Computed values

[r2SCAN+D3(BJ)] Cl2F6Os (space group R-3) (remark: doubtful): average volume per atom = 16.8 Å3/atom